{"compound": "amorphous Ti0.3333O0.6667", "system": "nitrogen interstitial, site-to-site average", "method": "HSE06", "remark": "this method missed its lab check; a learned potential made the glass", "vertical transition level (-3 → -2) relative to the valence band maximum [eV]": 1.02, "-3 → -2 charge transition level below the conduction band bottom, atoms fixed in the relaxed structure of charge state -3 [eV]": 3.21}
{"compound": "amorphous N0.5714Si0.4286", "system": "lead substituting for silicon, site-to-site average", "method": "HSE06", "remark": "this method missed its lab check in oxides; a learned potential made the glass; only 1 of 6 sites gave a value", "vertical transition level (0 → +1) relative to the valence band maximum [eV]": -0.29, "0 → +1 charge transition level below the conduction band bottom, atoms fixed in the relaxed structure of charge state 0 [eV]": 4.20}